At the r2SCANh level, AgBiTe2 in R-3m shows a formation energy per atom of -0.20 eV per atom.
At the r²SCAN level, Ga2Cu2Sr in I4/mmm, #139 shows a formation energy per atom of -0.31 eV per atom.